Calculated properties

Formula & Symmetry & Case & Theory & Remark & Result \\
\hline
wurtzite GaN & P6$_3$mc & cadmium atom occupying a gallium lattice site neighboring a cadmium atom occupying a gallium lattice site, total spin moment of 3 μB in the +1 charge state and 2 μB in the 0 charge state & r²SCAN & the spin is unsure; one charge would lose its carrier to a band; this method missed its lab check & donor level (0/+1) above E$_v$ -0.17 eV; donor level (0/+1) below E$_c$ 2.53 eV \\
Ga-Zn-O in the amorphous phase (Ga:Zn at. ratio 1:1) & - & O atom (bonded to 1 Ga and 2 Zn; 2.62 Å from the defect) at interstitial H (charge -1; as H on metal; nearest metals Zn at 1.7 Å, Zn at 1.7 Å, Zn at 2.8 Å, Zn at 3.1 Å and Ga at 3.2 Å) & LAK on r2SCAN geometries & such values missed their lab check; a learned potential made the glass; usually not the lowest form at this charge; the sign means little, as η is near 1 & electric quadrupole coupling constant C_Q of the O-17 nucleus 4.27 MHz \\
Si & Fd-3m & Ru interstitial at the 90° Shockley partial dislocation, Burgers vector 1/6⟨112⟩, line along ⟨110⟩, glide plane (111), core structure: glide set, with the double-period reconstruction, one defect per 15.4 Å of line & r²SCAN & - & shortest bond length of Ru at the dislocation core in the 0 charge state 2.26 Å; q_Löwdin(Ru) at the dislocation core, defect charge q = 0 0.04 e; distance of the lowest-energy site from the dislocation core centre, charge state 0 3.4 Å; excess Voronoi volume of its most stable site in the clean dislocation core, for charge state 0 3.2 % \\
oxygen vacancy with incorporated nitrogen near the interface between amorphous HfO$_2$ and the amorphous In$_2$O$_3$ beneath it & - & in the amorphous HfO$_2$, 1.0 Å away from interface 1 & HSE & one site in one model; a metastable level; the defect moves or rebonds away from this site; includes a wider rearrangement of the stack; this method missed its lab check & thermodynamic transition level ε(+4/+3) relative to the valence band maximum of amorphous In$_2$O$_3$ 1.76 eV \\
beta-Ga2O3 & C2/m & Hg on Ga's site, charge +1, spin 1, on the Ga site with 6 O at a mean 2.00 Å, about Cs symmetry, nucleus: O with 3 Ga at 1.89 to 2.08 Å and 1 Hg at 2.20 Å, 2.2 Å from the atom with the most spin, mean of 2 alike & r2SCAN on HSE06 geometries & in a test radical the isotropic part was over 25% off the all-electron value & ¹⁷O A$_{iso}$ -25.4 MHz; anisotropic ¹⁷O hyperfine coupling constant b (A∥ = a + 2b) -16.8 MHz \\
sapphire (Al$_2$O$_3$) & - & carbon atom occupying an oxygen lattice site neighboring a gallium atom occupying an aluminum lattice site, minimum-energy configuration at every charge state & HSE & the supercell may bias an open shell's anisotropy; not checked against measurements & lowest eigenvalue of the elastic dipole tensor in charge state 0 (positive for lattice expansion) 9.9 eV; P$_2$ (q = 0), elastic dipole tensor eigenvalue with P$_1$ ≤ P$_2$ ≤ P$_3$ (positive for expansion) 10.0 eV; elastic dipole tensor, max. principal value (q = 0, > 0 for expansion) 19.5 eV \\
the reaction Ir(C2H4)2(Cp)* → Ir(C2H4)2* + (Cp)* on Ir(111) precovered with 5.6 NH per nm² & - & 1.61 nm² cell & rev-vdW-DF2 & this method missed its lab check on clean surfaces' barriers; counts from the reactant's rearranged layer; the search may have missed a lower arrangement of the layer; a lower path, on which other bonds change too, may exist; the clean surface's value is doubtful; the saddle is mainly another motion than the bond's breaking; it binds differently on the clean surface & coverage-induced shift of the transition-state energy from its clean-surface value, both relative to the gas phase 1.41 eV \\
elementary step SiI$_2$N(C(CH$_3$)(NCH$_3$))(CH$_3$)* → SiI$_2$* + Me-amd* on Ni/Si-terminated NiSi(010), axis setting b < a < c & - & Me-amd: N,N'-dimethylacetamidinate & harmonic transition-state theory on rev-vdW-DF2 & this method missed its lab check on barriers & base-10 logarithm of the forward reaction rate constant in s⁻¹ at 200 °C 3.0; base-10 logarithm of the forward reaction rate constant in s⁻¹ at 300 °C 4.8; base-10 logarithm of the forward reaction rate constant in s⁻¹ at 400 °C 6.1; log10(k$_{rev}$/s⁻¹) at 300 °C, per site at unit coverages -3.2 \\
α-quartz GeO$_2$ & P3$_1$21 & germanium vacancy neighboring an interstitial hydrogen atom, charge -3, C1 symmetry, local vibrational mode: the highest of 3, mainly a stretch of O-H & RPBE at r2SCAN's lattice & rough, as the stretch pulls hard on its neighbours & ω$_{harm}$ (72-site cell, 1 k-point) 2062 cm⁻¹ \\
a-HfO$_2$ (6.7 OH/nm²) & - & surface O atom (bonded to H and Hf, and to Al of the adsorbate; donating an H bond to O; level with the adsorbate-free surface's top heavy atom) beside reacted Al(NMe2)3 (turned into C6H19AlN3 (with H from the slab, on Hf and O)), coverage 0.84 × 10¹⁴ cm⁻² & HSE06 ΔSCF on r2SCAN+rVV10 geometries & its lab check passed, but had no case like this; one small patch, and a learned potential made the glass; other products may be lower & O 1s core-level binding energy (CLBE, from the surface's pre-adsorption vacuum level, aligned to one measured peak) 536.43 eV; XPS chemical shift of O 1s from the substrate component 2.08 eV \\
the aqueous cleavage of the Si-O bond of Si(OH)F2-OSi(OH)3 (a cluster model of SiO2) by F⁻ with NH4⁺ & - & 3 further explicit waters, etchant at 1 mol/L, its parts already together, associative path & ωB97M-V/SMD//B3LYP-D4 & this method missed its lab check; the change with temperature is unreliable & maximum Gibbs energy rise from the reactants or any minimum to a later transition state at 80 °C 70.0 kJ mol⁻¹; base-10 logarithm of the per-bond Eyring rate in s⁻¹ at 80 °C and a pre-associated etchant concentration of 1 mol L⁻¹ 2.5 \\
Cl elimination from Mo((CH$_3$)$_3$CN)2Cl$_2$* to Mo((CH$_3$)$_3$CN)2Cl* + Cl* on the Si-covered (11.4 per nm²) (110) face of molybdenum & - & surface cell area 1.75 nm² & r2SCAN+rVV10//rev-vdW-DF2 & the same calculation in rev-vdW-DF2 missed its lab check on clean surfaces' barriers; the surface itself rearranges & E$_{TS}$ − E(gas-phase reactant) -2.73 eV \\
α-PbO$_2$-type (TiO$_2$)_12 cell with Zn occupying 2 and Sb occupying 4 of the Ti positions & - & lowest-energy config. found, stress σ = 0, s.g. P1 & r2SCAN+rVV10 & not checked against measurements; the α-PbO2-type cell's phonons weren't tested & average bond length at the Sb sites 1.985 Å; ECN of Sb 6; average bond length at the Ti sites 1.938 Å; ECN of Ti 5.4; average bond length at the Zn sites 2.075 Å; ECN of Zn 5.6 \\
reaction in which HF$_2$⁻ cleaves the Ge–N bond of GeF$_3$-NH$_2$, a model fragment of an oxidised germanium nitride surface, in an aqueous medium & - & plus 3 explicit H2O, etchant conc. 1 M, proceeding associatively & PBE0-D3(BJ)/SMD//B3LYP-D4 & this method missed its lab check & ΔG of the reactant complex vs. separated reactants (25 °C) 26.0 kJ mol⁻¹; ΔG for forming the first intermediate, an adduct, from the separate reactants at 25 °C -12.9 kJ mol⁻¹; Gibbs free energy of TS2 (2 H transfers) relative to the separated reactants at 25 °C -13.6 kJ mol⁻¹; Gibbs free energy of the second intermediate (adduct) relative to the separated reactants at 25 °C -24.9 kJ mol⁻¹; free energy of the third transition state (3 hydrogen transfers) relative to the isolated reactants at 25 °C -25.4 kJ mol⁻¹; G$_{rel}$ of the 3rd intermediate (adduct, T = 25 °C, zero at isolated reactants) -47.6 kJ mol⁻¹ \\
amorphous In-Ga-Zn-O (In:Ga:Zn = 1:3:6) & - & O atom (bonded to 1 In, 1 Ga and 1 Zn at 1.82 to 2.17 Å), defect-free, melt-quenched sample 8 & r2SCAN with semicore states & such values missed their lab check; a learned potential made the glass & electric quadrupole coupling constant C_Q of the O-17 nucleus 5.39 MHz \\
interstitial oxygen in amorphous indium gallium zinc oxide (In:Ga:Zn = 1:2:1) & - & at a site where it rests at charge 0 as a peroxide ion, with O bonded to Ga at 1.87 Å, Zn at 2.22 Å, and O bonded to Zn at 1.96 Å, In at 2.15 Å, Fermi level at the conduction band minimum, against ½O2 & r²SCAN & a learned potential made the glass; not checked against measurements, and a related check on crystals missed; a single hole may be bound too weakly; one site in one model; includes a lasting rearrangement of the glass & energy of formation for charge state -1 0.32 eV \\
hydroxylated monoclinic ZrO$_2$(001) (bridging OH density 7.5 nm⁻²) & - & band of the O-H stretch of hydrogen-bonded OH bonded to two Zr (the lower in wavenumber of 2 such; one mode per cell) at the reacting site after the step O-H* + MoO2Cl2 → O-MoO2Cl* + HCl, cell area 1.1 nm² & GGA-PBEsol & not checked against measurements; the product may have lower forms; rough, from few k-points & IR intensity per cell summed over both in-plane directions 2700 km/mol \\
TiSi$_2$O$_6$ in the amorphous state & - & one H2O molecule, at rest in the lowest-energy site of one cell, centered 2.09 Å from the nearest atom of the pristine glass, shortest contact H–O 1.61 Å & r2SCAN+rVV10 & a learned potential made the glass; bonds of the glass change & harmonic wavenumber ν̃ of the highest-frequency guest mode in a rigid glass matrix 3500 cm⁻¹; ω$_{harm}$ of the guest (2nd highest mode, fixed host) 3040 cm⁻¹; harmonic vibrational frequency of the guest's 3rd highest mode with the glass atoms frozen 1640 cm⁻¹; 4th highest harmonic vibrational wavenumber of the guest in the rigid glass 860 cm⁻¹; 5th highest harmonic vibrational wavenumber of the guest in the rigid glass 730 cm⁻¹; 6th highest harmonic vibrational wavenumber of the guest in the rigid glass 580 cm⁻¹ \\
gaseous AsMe2(SMe) & - & name: (methanethiolato)dimethylarsine & binary-encounter-Bethe (BEB) theory on G0W0 levels//ωB97X-D3(BJ) & not checked against measurements & electron-impact ionisation rate coefficient for Maxwellian electrons at kT = 2 eV 8.3e-16 m³/s; electron-impact ionisation rate coefficient for Maxwellian electrons at kT = 3 eV 5.6e-15 m³/s; electron-impact ionisation rate coefficient for Maxwellian electrons at kT = 5 eV 3.1e-14 m³/s; electron-impact ionisation rate coefficient for Maxwellian electrons at kT = 10 eV 1.5e-13 m³/s \\
Si-N cleavage by F⁻(aq) + NH$_4$⁺(aq) in Si(OH)$_2$F-NHSiH$_3$ (SiN cluster model) & - & 1 M pre-complexed etchant, +3 explicit H2O, associative route & r2SCAN-D4/SMD//B3LYP-D4 & this method missed its lab check & ΔG of the reactant complex vs. separated reactants (25 °C) 3.3 kJ mol⁻¹; ΔG‡(TS1) vs. separated reactants (Si–F formation, 25 °C) 21.6 kJ mol⁻¹; ΔG for forming the first intermediate, an adduct, from the separate reactants at 25 °C -1.5 kJ mol⁻¹; Gibbs free energy change from the isolated reactants to the second transition state (hydrogen transfer) at 25 °C 16.6 kJ mol⁻¹; Gibbs free energy of the second intermediate (adduct) relative to the separated reactants at 25 °C 8.3 kJ mol⁻¹; free energy of the third transition state (Si-N bond breaking with hydrogen transfer) with respect to the isolated reactants at 25 °C 5.5 kJ mol⁻¹ \\
a-SiO$_2$ (4.1 F/nm²) & - & N atom (bonded to 2 C and Hf; one of 3 alike) of intact adsorbed Hf(NEtMe)4, coverage 0.69 × 10¹⁴ cm⁻² & r2SCAN ΔSCF on r2SCAN+rVV10 geometries & not checked against measurements; one small patch, and a learned potential made the glass; the surface is metastable, as it has a lower form & XPS chemical shift of N 1s referenced to N bonded to 2 C and one Hf in TEMAHf vapor 0.61 eV; initial-state N 1s binding energy shift with respect to N bound to 2 C and Hf in gaseous TEMAH 1.16 eV; final-state component of ΔBE(N 1s) vs. N bound to 2 C and Hf in Hf(NEtMe)4(g) -0.55 eV \\
reaction Rh(acac)(cod)* → Rh(CH3C(O)CHC(CH2)O)(cod)* + H* on Rh(211) precovered with 4.5 Si per nm² & - & 1.78 nm² cell, acac: acetylacetonate, cod: 1,5-cyclooctadiene & optB88-vdW//rev-vdW-DF2 & the same calculation in rev-vdW-DF2 missed its lab check on clean surfaces' barriers & activation energy from the adsorbed reactant 0.74 eV; E$_{TS}$ − E(gas-phase reactant) -2.46 eV \\
AlCl3 adsorbed on F-precovered (13.0 nm⁻²) Al-terminated RuAl(100) & - & 1.07 nm² surface supercell & optB88-vdW//rev-vdW-DF2 & the same calculation in rev-vdW-DF2 missed its lab check on clean surfaces; the surface itself rearranges; the layer rearranges into a higher form than its reference, and a lower one may exist; it binds differently on the clean surface & change in E$_{ads}$ with respect to the pristine surface (positive = less strongly bound) 0.95 eV \\
orthorhombic antipolar ZrO$_2$ (space group No. 61, Pbca) containing lanthanum on 12.5% and molybdenum on 6.25% of its cation sites & - & fully relaxed, single Zr$_{26}$La$_4$Mo$_2$O$_{64}$ SQS & r2SCAN+rVV10 & not checked against measurements & energy difference from the polar Pca2_1 phase, E − E(Pca2_1) 2.9 meV per formula unit \\
In-Zn-O in the amorphous phase (In:Zn at. ratio 1:2) & - & O atom (of a hydroxyl; neighbours Zn at 2.02 Å (which has 4 O), In at 2.15 Å (6 O), In at 2.26 Å (6 O); H at 1.003 Å; 1.0 Å from the defect) at interstitial H (charge +1; as a hydroxyl; nearest metals Zn at 2.2 Å, Zn at 2.5 Å, In at 2.6 Å, In at 2.6 Å and In at 2.8 Å), 1 eV smearing, energy calibration from the experimental ZnO peak position & LAK with a full core hole on r2SCAN geometries & such values missed their lab check; a learned potential made the glass & oxygen K-edge XAS onset (0.25 Mb cross-section threshold) 533.59 eV; center of mass of the O K-edge XAS spectrum between 528 and 548 eV 539.72 eV; position of the 1st of 2 absorption peaks at the O K edge 535.0 eV; energy of the 2nd of 2 peaks in the O K-edge XANES 539.1 eV \\
amorphous In-Ga-Zn-O (In:Ga:Zn = 1:4:1) & - & Ga atom (bonded to 4 O; 2.28 Å from the defect) at an O vacancy (charge +2; the missing O was bonded to 3 Ga; nearest metals Ga at 1.7 Å, Ga at 2.3 Å, Ga at 2.3 Å, Ga at 3.4 Å and Ga at 3.6 Å) & r²SCAN & not checked against measurements; a learned potential made the glass; without the cell's charged background, about 0.2 eV higher per unit of positive charge; with the core hole its sign may differ & ΔE$_B$(Ga 1s, initial state) with respect to the pristine-film Ga average 0.17 eV; initial-state Ga 1s core-level binding energy shift relative to the same atom in the defect-free structure 0.16 eV \\
TaSi$_2$ & P6$_2$22 & palladium atom occupying a silicon lattice site, chemical potentials bounded by the elemental phases or spontaneous vacancy formation, competing compounds not considered & PBEsol on r2SCAN geometries & not checked against measurements & Pd impurity formation energy in the Ta-rich limit, referenced to bulk Pd -0.11 eV; Pd impurity formation energy in the Si-rich limit, referenced to bulk Pd 0.76 eV \\
a-InGaZnO$_4$ cooled at a rate of 270 × 10¹² K/s & - & metal with a share of the trapped electrons at interstitial H (charge -1; with two electrons trapped on metals) & LAK ΔSCF on r2SCAN geometries & not checked against measurements; a learned potential made the glass; without the cell's charged background, about 0.2 eV higher per unit of positive charge; some sites may ionize in a larger cell; some sites aren't minima in HSE06; some sites include a lasting rearrangement of the glass; most sites are probably less stable than at charge +1 & In 3d XPS binding-energy shift from the element's average in the defect-free film (mean over 38 In-occupied sites) -0.43 eV; lowest In 3d binding energy shift among 38 In sites with respect to the In average in the defect-free film -0.85 eV; highest In 3d core-level shift among 38 In sites, relative to the mean In 3d binding energy of the defect-free film 0.08 eV; mean In 3d core-level binding-energy shift over the 18 sites bonded to 4 O (relative to the In mean in the defect-free film) -0.48 eV \\
the aqueous cleavage of the Zr-O bond of Zr(OH)3-OZr(OH)3 (a cluster model of ZrO2) by acid hydrolysis with H3O⁺ & - & 1 further explicit water, etchant at 1 mol/L, hydrolysis & ωB97M-V/SMD//B3LYP-D4 & this method missed its lab check; includes the metal's uptake of water; the metal may hold too few waters; with so few waters the separated reactants lie too high, so the etchant seems too reactive; forms with a further bridge, which can be much lower, were left out & E$_{el}$(TS) − ΣE_el(isolated reactants) for Zr–O cleavage -89.3 kJ mol⁻¹; electronic energy of the product complex relative to the isolated reactants -90.2 kJ mol⁻¹ \\
4H-SiC & P63mc & Cl on C's site next to interstitial F, 4H polytype, charge +1, spin 1/2, on the hexagonal site of C, about C1 symmetry, nucleus: Si with 4 C at 1.88 to 1.90 Å and 1 Si at 2.63 Å, 2.63 Å from the atom with the most spin & r2SCAN on HSE06 geometries & rough, as it's sensitive to the k-mesh; the isotropic part lacks core polarization & ²⁹Si a$_{iso}$ -31.5 MHz; anisotropic ²⁹Si hyperfine constant b (A∥ = a + 2b) -1.24 MHz \\
product complex of the gas-phase protolysis Ti(N(CH3)2)3Cp + N2H4 → Ti(N(CH3)2)2(NH2NH)Cp + HN(CH3)2 & - & multiplicity: singlet & ωB97X-D3(BJ) & - & entropy with respect to the infinitely separated reactants (298 K, 1 bar) -184.6 J/(mol K); net Hirshfeld charge on the first reactant moiety -0.05 e \\
reaction Al(dmap)I* → Al(dmap)* + I* on Al/Cu-terminated η2-CuAl(001) (axes b < c < a) & - & dmap: 1-dimethylamino-2-propoxide & optB88-vdW//rev-vdW-DF2 & this method puts whole depositions too far uphill & energy of reaction with all species adsorbed separately 0.07 eV \\